## ZnCdP4 [P4_1]
r2SCAN+rVV10 results
formation energy from the elements: -0.23 eV/atom